r2SCAN meta-GGA predicts that orthorhombic ZrNbW2N2 in Amm2, #38 has a volume of 13.5 Å³ per atom.
GFN1-xTB (tight binding) predicts that orthorhombic InAl2As3 in Imm2, #44 (-3.6% biaxial strain in the (001) plane) has a volume of 22.2 Å³ per atom.
PET-OMat-S (machine-learned potential) gives rhombohedral InAlN2 in R-3m, #166 a volume of 10.7 Å³ per atom.
r2SCAN meta-GGA gives tetragonal NiAgPb4 in P4/mmm, #123 a volume of 25.9 Å³ per atom.